{"compound": "Rb₂NaRuF₆", "space_group": "No. 225", "method": "PBEsol", "magnetic moment [μB/atom]": 0.10}